Computed values

- tetragonal TaAs (tantalum arsenide) in I41md, #109, (101) facet, half a plane of As termination above As and Ta: r²SCAN work function φ 5.24 eV
- tetragonal ThGeSe in I4/mmm, #139, (103) facet, half a plane of Ge termination above Se: r²SCAN work function φ 4.11 eV
- tetragonal Sc2Sb in P4/nmm, #129, (100) facet, Sc2Sb termination above Sc2Sb: r²SCAN work function φ 3.53 eV
- orthorhombic AlSc5 in Cmmm, #65, (010) facet, Sc termination above Sc and Sc: r²SCAN work function φ 3.50 eV
- W6Fe7 in R-3m, (10-11) surface, ending in W over 2 Fe: r²SCAN work function φ 4.46 eV
- D03 Fe3Ge, (100) facet, half a plane of Fe termination above FeGe: r²SCAN work function φ 4.21 eV
- hexagonal AlTi2N in P63/mmc, #194, (10-10) facet, Ti2Al termination above Ti2Al: r²SCAN work function φ 3.88 eV
- tetragonal Nb4N5 in I4/m, #87, (110) facet, NbN termination above NbN: r²SCAN work function φ 2.98 eV